Crystal & Symmetry & System & experiment & Theory & Remark & Result \\
\hline
monoclinic La3SbBiAs & C2/c, No. 15 & at 2 GPa & - & DFT-r2SCAN & - & atomic volume 32.9 Å³/atom \\
Pb2SiS4 & P21/m & - & - & SevenNet-l3i5 (machine-learned potential) & - & lowest Γ-point phonon frequency excluding acoustic modes (imaginary reported as negative) -58.55 1/cm \\
tetragonal ordered CdGe0.5Si0.5N2 & I-4, No. 82 & same cell size and shape as Zn2GeSiN4 & - & evGW0@r²SCAN & - & theoretical Eg 3.44 eV \\
tetragonal BaZrCu & P4/nmm, No. 129 & - & - & DFT-r2SCAN & doubtful & ħω_p,c 2.317 eV \\
LaAuOS & Cmme & - & - & DFT-PBEsol & - & atomic volume 18.8 Å³/atom \\
NbTi2Ru3 & P4/mmm & on the lattice of ZrTi2Ru3 & - & DFT-r2SCAN & - & average distance from each atom to its closest neighbor 2.701 angstrom; mean distance d_avg of the 14 nearest atoms from the Nb site 2.924 angstrom \\
trigonal Li3Y2ScS3Te3 & P31m, No. 157 & - & - & DFT-r2SCAN & - & density ρ 3.884 g/cc; average distance from each atom to its closest neighbor 2.555 angstrom; a-axis lattice constant 7.190 angstrom; lattice constant c 6.901 angstrom; average distance between Y and its 3 nearest neighbours 2.729 angstrom; average distance between Sc and its 3 nearest neighbours 2.590 angstrom \\
rhombohedral ordered Mg0.2Zn0.8S0.8Se0.2 & R3m, No. 160 & - & - & DFT-HSE06 & - & theoretical Eg 2.80 eV \\
rhombohedral Na4SrP2 & R-3m, No. 166 & - & - & r²SCAN+SOC & - & effective mass of electrons 0.16 m_0 \\
cubic Sr2RuAlO6 & Fm-3m, No. 225 & +1.5% biaxial strain parallel to (001) & - & HSE12s & not the ground state; without LO-TO splitting & maximum zone-center phonon frequency (no LO-TO splitting) 851 1/cm \\
tetragonal Ag2HgSnS4 & I-42m, No. 121 & under uniaxial strain of +1% in the [001] direction, other dimensions fixed & - & DFT-r2SCAN & - & strain energy Es 0.538 meV per atom; uniaxial stress σ (positive in tension) 0.694 GPa \\
CaCl2 & P42/mnm & - & CaCl2 (Pnnm): band gap 10.5 eV (single crystal, XPS and quantum yield) & DFT-HSE06 & - & theoretical lowest direct bandgap 6.795 eV \\
rhombohedral YSc2AlO6 & R3, No. 146 & - & - & r²SCAN+D3(BJ)-ATM & - & formation energy from the elements -3.60 eV atom⁻¹ \\
trigonal MgMn3Se3Te & P3m1, No. 156 & - & - & DFT-HSE06 & not the ground state & atomic volume 27.9 Å³/atom \\
monoclinic CdIn2Se2Te2 & C2, No. 5 & - & - & optB88-vdW & - & directional harmonic mean hole mass ⟨1/mh*⟩⁻¹ 0.153 m_0 \\
monoclinic ordered Zr0.5Ti1.5ZnN & Pm, No. 6 & - & - & DFT-r2SCAN & - & density ρ 5.968 g/cc; average distance from each atom to its closest neighbor 2.249 angstrom; a-axis lattice constant 5.309 angstrom; cell length b 3.085 angstrom; lattice constant c 6.937 angstrom; β angle of the conventional unit cell 105.4 degrees \\
orthorhombic ordered HgS0.4Se0.6 & Imm2, No. 44 & - & - & DFT-PBEsol & - & lowest Γ-point phonon frequency excluding acoustic modes (imaginary reported as negative) 19.08 1/cm \\
rhombohedral Be2Zn3Se5 & R3m, No. 160 & - & - & DFT-HSE06 & - & theoretical Eg 3.07 eV \\
romarchite (SnO) & - & under uniaxial strain of -3% in the [110] direction, other dimensions fixed & - & v2-sregTM & - & density of states within about 0.2 eV of the Fermi energy 0.062 states/eV per atom \\
orthorhombic SnGe5 & Imm2, No. 44 & - & - & DFT-r2SCAN & - & a-axis lattice constant 4.117 angstrom; cell length b 12.36 angstrom; lattice constant c 5.835 angstrom; density ρ 5.392 g/cc; average distance from each atom to its closest neighbor 2.486 angstrom; shortest Ge–neighbor distance in the first coordination shell 2.461 angstrom \\
tetragonal FeIr4 & I4/m, No. 87 & - & - & BLYP & not the ground state & net magnetic moment μ 0.65 μ_B/atom \\
orthorhombic Sn2F3Br & Cmcm, No. 63 & - & - & r²SCAN+SOC & - & formation energy from the elements -2.04 eV atom⁻¹ \\
monoclinic La2AgIn3 & Cm, No. 8 & - & - & DFT-PBEsol & - & formation energy from the elements -0.52 eV atom⁻¹ \\
In2Te2BrI & Cm & - & - & DFT (LDA) & - & lowest Γ-point phonon frequency excluding acoustic modes (imaginary reported as negative) 19.82 1/cm \\